DFT results

## RbLi₂BiBr₆ (R-3)
PBEsol results
average electronic part of the relative permittivity: 3.365
orientationally averaged refractive index in the long-wavelength limit: 1.835
linear birefringence (e-ray index minus o-ray index): -0.255

## HfZr3Ag2 (P4mm)
PET-OMAD-S (machine-learned potential) results
volume: 20.4 Å3/atom